First-principles data

Task: estimate the DFT (PBEsol) result for a (100) slab of Na2Tl3Br5 (film thickness ~13 Å, plane indexed on the ordered lattice, In replacing the outermost Tl atoms).
Answer: mean NN distance 2.952 angstrom, thickness between the outermost atoms 11.28 angstrom and nearest-neighbor distance between a substituted site and the rest of the film 2.944 angstrom